rev-vdW-DF2 predicts that adsorbed SiOC(CF3)(CHC(CF3)(O)) on Rh(100) has a longest carbon-fluorine bond length in the adsorbate of 1.38 Å.